| Formula | Space group | Method | Remark | Energy of mixing from Cs3ScF6 and Rb3ScF6 in the Fm-3m structure [meV/atom] |
|---|---|---|---|---|
| Cs2RbScF6 | Fm-3m | SevenNet-0 (machine-learned potential) | doubtful: the cell and its end members may not have kept one structure | -26.55 |